First-principles data

r2SCAN meta-GGA predicts that Al2Hf (P6/mmm) has a formation enthalpy of -0.39 eV atom⁻¹.
SevenNet-0 (machine-learned potential) predicts that Ni3PdSi4 (Amm2) has a formation enthalpy of -0.45 eV atom⁻¹.
rVV10 predicts that PtSn2S6 (P-3m1) has a harmonic average of the effective mass of holes over crystal directions of 1.732 m_0, a Voigt–Reuss–Hill shear modulus of 24.11 GPa, a Young's modulus (Voigt–Reuss–Hill average) of 60.70 GPa, an elastic tensor component C11 of 138.7 GPa and an elastic tensor component C12 of 40.07 GPa.
r2SCAN-L predicts that Ti5Ag (P-6m2) has a formation enthalpy of 0.06 eV atom⁻¹.
optB88-vdW predicts that Cd3MgS3Se (Cm) has a conduction-band effective mass of 0.14 m_0.
r2SCAN meta-GGA gives AlIn2N3 (P3m1) (-1% strain applied along the [0001] axis) a mean transverse normal strain of 0.251 %.
r2SCAN meta-GGA gives InY3N (Pm-3m) (under biaxial strain of +1.5% in the (001) plane) a density of 5.770 g/cm³, a mean nearest-neighbour distance of 2.615 Å, a d_min(Y–first shell) of 2.388 Å, a first-shell Y bond distance (max.) of 2.441 Å and an out-of-plane strain ε⊥ for the (001) orientation of -0.706 %.
MS2 gives Rh3Pd (P4/mmm) an electronic density of states near the Fermi level (within about 0.2 eV) of 1.355 states/eV per atom and a Fermi-surface average of vF of 3.751 10⁵ m/s.
GGA-PBEsol predicts that GaCa3O (Pm-3m) (under biaxial strain of -0.8% in the (001) plane) (remark: without LO-TO splitting) has a maximum zone-center phonon frequency (no LO-TO splitting) of 315 cm^-1.
GGA-PBEsol predicts that Y2IrCuC (P4/mmm) (on the lattice of Y2IrAuC) has a c-axis resistivity scaling figure of merit (ρ0λ) of 16.69 10⁻¹⁶ Ω m².
r2SCAN meta-GGA gives In3GaB2As6 (P3m1) a unit-cell parameter a of 3.964 Å, a unit-cell parameter c of 19.82 Å, a density of 5.452 g/cm³ and a mean nearest-neighbour distance of 2.352 Å.
rVV10 gives Ga3AlTeSe2S (Pm) a B0 of 29 GPa.
v2-sregTM predicts that Cr4NbHf (F-43m) (under biaxial strain of -1.5% in the (110) plane) has a calculated VBM–CBM gap of 0.00 eV.
r2SCAN meta-GGA predicts that LaHg3Al (I4mm) (+1% biaxial strain in the (001) plane, other dimensions held) (remark: without LO-TO splitting) has a maximum zone-center phonon frequency (no LO-TO splitting) of 286 cm^-1.
GGA-PBEsol predicts that MoCr3W2 (Amm2) has an atomic volume of 13.5 Å³/atom.
AM05 gives Ca6HfO8 (Fm-3m) an atomic volume of 14.3 Å³/atom.